First-principles data

Formula & Space group & Functional & Remark & Result \\
\hline
Zn₂CuMgO₄ & #8 & PBE & - & net magnetization 0.1 μ_B/atom \\
Sn₃Ag & #187 & PBE & without LO-TO splitting & top zone-centre optical mode 117 cm⁻¹ \\